Si(111) surface capped with one H per outermost atom and then modified by adding HF at an areal density of 3.5 nm⁻², recoil ejection of F from the surface, fluorine at a depth of 0.28 Å from the slab's highest atom, attached through 1 F–Si bond, recoiling perpendicularly outward, 0 K, 1.15 nm² cell by r²SCAN molecular dynamics (remark: not checked against measurements; may be off, as the trajectory didn't conserve energy well) → outward kinetic energy left to the F3Si once it has escaped (estimated after a recoil of 4.66 eV) 0.01 eV